{"formula": "monoclinic MgCdGe2As2P2", "sg": "C2", "xc": "r2SCAN+rVV10", "shear modulus [GPa]": 33, "Young's modulus [GPa]": 85}
{"formula": "CsRa4B3N6", "sg": "Im-3m", "xc": "r2SCAN, harmonic", "lowest optical phonon at Γ (negative if imaginary) by r2SCAN [cm⁻¹]": -9, "highest phonon at Γ without the LO shift by r2SCAN [cm⁻¹]": 1661, "lowest phonon among the waves that double the cell (negative if imaginary) by r2SCAN [cm⁻¹]": -67, "most imaginary phonon (negative, or 0 if there is none) by r2SCAN [cm⁻¹]": -67, "top of the phonon spectrum by r2SCAN [cm⁻¹]": 1710}
{"formula": "trigonal Mn4Fe2Ga3", "sg": "P-3m1", "xc": "r2SCAN", "bulk modulus [GPa]": 98}
{"formula": "α-NaFeO2", "sg": "R-3m", "xc": "r2SCAN+U+rVV10", "shear modulus [GPa]": 84, "Young's modulus [GPa]": 207}